Compound & Symmetry & Functional & Remark & Result \\
\hline
L21 Fe$_2$MnGe & - & HSE06 & - & theoretical electronic band gap 0.00 eV \\
TbKS$_2$ & R-3m & HSE06 & doubtful & theoretical largest spacing between adjacent energy levels near the Fermi level 3.055 eV \\